{"compound": "MgSiO3 post-perovskite", "system": "Nb-on-Mg substitution, 1 in 12", "method": "N12", "net spin moment of the cell [μB]": 1, "largest spin moment on one atom [μB]": 0.703}
{"compound": "YScO3", "space_group": "R-3", "system": "neutral F interstitial, 40-atom cell", "method": "r2SCAN+rVV10", "net spin moment of the cell [μB]": 1, "largest spin moment on one atom [μB]": 0.696}
{"compound": "cubic perovskite SrSiO3", "system": "Ir-on-Si substitution, 1 in 8", "method": "r2SCAN+D3(BJ)-ATM", "net spin moment of the cell [μB]": 1}
{"compound": "ordered TiMoS3.5Te0.5", "space_group": "P3m1", "system": "neutral Te-on-S antisite (site 6 of 7), 36-atom cell", "method": "rVV10", "remark": "doubtful", "net spin moment of the cell [μB]": 0.001}
{"compound": "Mn3AlTe6", "space_group": "P1", "system": "Sb-on-Te substitution (next to 5 Mn), 1 in 18", "method": "HSE06 hybrid DFT", "net spin moment of the cell [μB]": 35.16, "largest spin moment on one atom [μB]": 4.257}
{"compound": "VNbW2O10", "space_group": "P4mm", "system": "neutral vacancy on the O sublattice (next to 1 Nb and 1 W), 28-atom cell", "method": "r2SCAN+rVV10", "net spin moment of the cell [μB]": 2, "largest spin moment on one atom [μB]": 0.702}
{"compound": "LiBa2CuP2", "space_group": "P-6m2", "system": "Cd-on-Li substitution, 1 in 4", "method": "DFT (PBEsol)", "remark": "doubtful", "net spin moment of the cell [μB]": 0.107, "largest spin moment on one atom [μB]": 0.004}
{"compound": "cubic perovskite TlMnCl3", "space_group": "Pm-3m", "system": "Cu-on-Mn substitution, 1 in 6", "method": "r2SCAN+rVV10", "net spin moment of the cell [μB]": 4, "largest spin moment on one atom [μB]": 4.471}
{"compound": "MgAl2O4", "space_group": "Cmcm", "system": "Ta-on-Mg substitution, 1 in 10", "method": "LDA+U", "net spin moment of the cell [μB]": 1, "largest spin moment on one atom [μB]": 0.658}
{"compound": "wolframite-type GaTaO4", "system": "Na-on-Ta substitution, 1 in 8", "method": "r2SCAN+rVV10", "net spin moment of the cell [μB]": 4, "largest spin moment on one atom [μB]": 0.760}
{"compound": "In2TiO5", "space_group": "Cmcm", "system": "neutral Ti vacancy, 32-atom cell", "method": "r2SCAN meta-GGA", "net spin moment of the cell [μB]": 2, "largest spin moment on one atom [μB]": 0.619}
{"compound": "ordered InP0.5As0.25Sb0.25", "space_group": "Pmm2", "system": "Ge-on-P substitution (site 3 of 3), 1 in 8", "method": "HSE06 hybrid DFT", "remark": "doubtful", "net spin moment of the cell [μB]": 0.000, "largest spin moment on one atom [μB]": 0.000}
{"compound": "FeTi2O5", "space_group": "P-1", "system": "F substituting for O (next to 2 Fe and 2 Ti), 1 in 20", "method": "r2SCAN+rVV10", "net spin moment of the cell [μB]": 1, "largest spin moment on one atom [μB]": 3.575}
{"compound": "TiAgF6", "space_group": "P-1", "system": "neutral Ag interstitial, 32-atom cell", "method": "DFT-LDA", "net spin moment of the cell [μB]": 1.076, "largest spin moment on one atom [μB]": 0.510}
{"compound": "InAl2N3", "space_group": "R3", "system": "neutral vacancy on the Al sublattice (site 2 of 2), 24-atom cell", "method": "DFT-LDA", "net spin moment of the cell [μB]": 3, "largest spin moment on one atom [μB]": 0.784}
{"compound": "ordered In0.25Ga0.75Te0.25Se0.75", "space_group": "P3m1", "system": "Bi-on-Te substitution, 1 in 4", "method": "HSEsol", "remark": "doubtful", "net spin moment of the cell [μB]": 0.000, "largest spin moment on one atom [μB]": 0.000}
{"compound": "CaPb2Br6", "system": "S-on-Br substitution (next to 3 Pb) in a sheet, 1 in 18", "method": "r2SCAN+rVV10", "net spin moment of the cell [μB]": 1, "largest spin moment on one atom [μB]": 0.381}
{"compound": "hexagonal Ga2S3", "system": "Mn-on-Ga substitution (site 1 of 2), 1 in 12", "method": "r2SCAN meta-GGA", "net spin moment of the cell [μB]": 4, "largest spin moment on one atom [μB]": 4.062}
{"compound": "SrTiVO5", "space_group": "C2/c", "system": "Ba-on-Sr substitution, 1 in 4", "method": "AM05", "net spin moment of the cell [μB]": 3.996}
{"compound": "NaBaIrH6", "space_group": "F-43m", "system": "Mn substituting for Ir, 1 in 4", "method": "LAK", "net spin moment of the cell [μB]": 2, "largest spin moment on one atom [μB]": 2.228}
{"compound": "CuP2O4H4", "space_group": "P21/c", "system": "Si substituting for P, 25% Si", "method": "PBEsol+D3(BJ)+U", "net spin moment of the cell [μB]": 1, "largest spin moment on one atom [μB]": 0.723}
{"compound": "ordered CdGeP1.5As0.5", "space_group": "C2", "system": "Si-on-As substitution, 1 in 4", "method": "DFT (PBEsol)", "remark": "doubtful: the moment doesn't fit the electron count, so bands are partly filled on this k-mesh", "net spin moment of the cell [μB]": 0.658, "largest spin moment on one atom [μB]": 0.094}
{"compound": "cubic CaSiO3 perovskite", "space_group": "Pm-3m", "system": "Gd substituting for Ca, 1 in 8", "method": "DFT (PBEsol)", "remark": "doubtful", "net spin moment of the cell [μB]": 6.654, "largest spin moment on one atom [μB]": 6.478}
{"compound": "Hf2Fe2Zn", "space_group": "P4/mbm", "system": "Co-on-Fe substitution, 1 in 12", "method": "HSE06 hybrid DFT", "remark": "doubtful", "net spin moment of the cell [μB]": 20.07}